Simulation summary

| Formula | Symmetry | Functional | Calculated smallest direct gap [eV] |
|---|---|---|---|
| rhombohedral Na2ZrTeO6 | No. 148 | sX-LDA | 4.713 |